DFT results

| formula | space group | theory | reflectance at 450 nm [%] | reflectance at 550 nm [%] | reflectance at 633 nm [%] | reflectance at 650 nm [%] |
|---|---|---|---|---|---|---|
| orthorhombic AlInBa3Si2 | Imm2 | r²SCAN | 44 | 41 | 40 | 40 |
| orthorhombic Sn2Ga2SrBa2 | Immm | r²SCAN | 47 | 48 | 43 | 43 |
| ZrNiC | P-62m | r²SCAN | 43 | 45 | 47 | 45 |
| orthorhombic CuNi3 | Pmmm | r²SCAN | 64 | 64 | 69 | 71 |
| tetragonal Ag3Y4 | I4/mmm | r²SCAN | 52 | 48 | 47 | 47 |
| hexagonal Pt3Mg2La3 | P6_3/mcm | r²SCAN | 39 | 48 | 59 | 60 |
| hexagonal AlNbZrC | P6_3mc | r²SCAN | 50 | 45 | 46 | 46 |
| CaCu4Ag | F-43m | r²SCAN | 59 | 58 | 61 | 63 |